[GGA-PBE] AsGa4In4P2Sb5 (Fmm2, no. 42): energy of mixing from In2Ga2PAs3 and In2Ga2PSb3 in the Pmm2 structure = 6.971 meV/atom
[GGA-PBE] dihafnium sulfide (P63/mmc, no. 194), neutral O interstitial defect (O_i), 24-atom cell: largest shift of a host atom = 0.079 Å
[GGA-PBE] (100) IrO4Ti surface (I-4m2, no. 119), 5.8 Å film: work function = 5.67 eV
[SevenNet-0 (machine-learned potential)] Ge2MgO6Zn (Cm, no. 8): elastic Debye temperature = 428.7 K
[MACE-MPA-0+D3(BJ) (machine-learned potential)] GaSbSe2Te (R3m, no. 160): volume = 25.2 Å³ per atom
[GGA-PBE] (100) Cu2Sb-type diiron arsenide surface, 3.7 Å film: net moment = 1.62 μB per atom
[PW91] antiperovskite potassium auride oxide: computed band gap = 0.58 eV
[r²SCAN] SiGe5 (I-4m2), (100) surface, 4.0 Å film, hydrogen-capped: ionization potential = 5.06 eV